r2SCAN+rVV10//rev-vdW-DF2 run on reaction Ir(EtCp)(cod)(g) + 9/4 (CH3)3CNH2(g) → Ir(s) + 87/8 C2H4(g) + 9/4 HCN(g), cod: 1,5-cyclooctadiene (remark: this method missed its lab check, putting depositions too far uphill) finished: reaction energy without zero-point or thermal corrections = 12.65 eV, reaction free energy at 200 °C with each gas at 1 bar = 3.54 eV, reaction free energy at 300 °C with each gas at 1 bar = 1.86 eV, reaction free energy at 400 °C with each gas at 1 bar = 0.20 eV
rev-vdW-DF2 run on the reaction Ru(dmbd)(CO)3(g) + 2 CH3CH(CH3)OH(g) → Ru(s) + 2 CH3C(CH3)O(g) + 2 CH3CCH(g) + 3 HCHO(g), dmbd: 2,3-dimethylbutadiene (remark: this method missed its lab check, putting depositions too far uphill) finished: reaction energy without zero-point or thermal corrections = 6.95 eV, reaction free energy at 200 °C with each gas at 1 bar = 3.19 eV, reaction free energy at 300 °C with each gas at 1 bar = 2.52 eV, reaction free energy at 400 °C with each gas at 1 bar = 1.85 eV
r2SCAN+rVV10//rev-vdW-DF2 run on reaction NbH3Cp2(g) + 2 SiCl4(g) + 23/6 H2(g) → NbSi2(s) + CpH(g) + 5/3 CH3CCH(g) + 8 HCl(g) (remark: this method missed its lab check, putting depositions too far uphill) finished: reaction energy without zero-point or thermal corrections = 8.18 eV, reaction free energy at 200 °C with each gas at 1 bar = 5.01 eV, reaction free energy at 300 °C with each gas at 1 bar = 4.33 eV, reaction free energy at 400 °C with each gas at 1 bar = 3.67 eV
optB88-vdW//rev-vdW-DF2 run on reaction Co(Me-amd)2(g) + 2 SiH3CH3(g) → CoSi2(s) + 2 CH3NC(CH3)NCH2(g) + C2H4(g) + 5 H2(g), Me-amd: N,N'-dimethylacetamidinate (remark: this method missed its lab check, putting depositions too far uphill) finished: reaction energy without zero-point or thermal corrections = 2.05 eV, reaction free energy at 200 °C with each gas at 1 bar = -1.28 eV, reaction free energy at 300 °C with each gas at 1 bar = -1.84 eV, reaction free energy at 400 °C with each gas at 1 bar = -2.41 eV
rev-vdW-DF2 run on reaction 2 Co(Me-amd)2(g) + SiH2Cl2(g) → Co2Si(s) + 2 HMe-amd(g) + 2 CH3NCNCH3(g) + C2H4(g) + 2 HCl(g), HMe-amd: N,N'-dimethylacetamidine, Me-amd: N,N'-dimethylacetamidinate (remark: this method missed its lab check, putting depositions too far uphill) finished: reaction energy without zero-point or thermal corrections = 0.85 eV, reaction free energy at 200 °C with each gas at 1 bar = -1.93 eV, reaction free energy at 300 °C with each gas at 1 bar = -2.47 eV, reaction free energy at 400 °C with each gas at 1 bar = -3.01 eV
rev-vdW-DF2 run on the reaction CoH(PF3)4(g) + 3/2 SiH3Cl(g) → CoSi(s) + 1/2 SiHCl3(g) + 4 PF3(g) + 5/2 H2(g) (remark: this method missed its lab check, putting depositions too far uphill) finished: reaction energy without zero-point or thermal corrections = 0.62 eV, reaction free energy at 200 °C with each gas at 1 bar = -2.74 eV, reaction free energy at 300 °C with each gas at 1 bar = -3.37 eV, reaction free energy at 400 °C with each gas at 1 bar = -3.99 eV
optB88-vdW//rev-vdW-DF2 run on the reaction 2 CoCp2(g) + 5/2 [Al(N(CH3)2)3]2(g) + 5/2 H2(g) → Co2Al5(s) + 15 CH3NCH2(g) + 10 C2H4(g) (remark: this method missed its lab check, putting depositions too far uphill) finished: reaction energy without zero-point or thermal corrections = 22.79 eV, reaction free energy at 200 °C with each gas at 1 bar = 6.32 eV, reaction free energy at 300 °C with each gas at 1 bar = 3.18 eV, reaction free energy at 400 °C with each gas at 1 bar = 0.07 eV
rev-vdW-DF2 run on reaction 3 Rh(Me-amd)(CO)2(g) + 4 SiH3CH3(g) → Rh3Si4(s) + 3 HMe-amd(g) + 2 C2H4(g) + 6 CO(g) + 13/2 H2(g), HMe-amd: N,N'-dimethylacetamidine, Me-amd: N,N'-dimethylacetamidinate (remark: this method missed its lab check, putting depositions too far uphill) finished: reaction energy without zero-point or thermal corrections = 0.76 eV, reaction free energy at 200 °C with each gas at 1 bar = -5.85 eV, reaction free energy at 300 °C with each gas at 1 bar = -7.10 eV, reaction free energy at 400 °C with each gas at 1 bar = -8.34 eV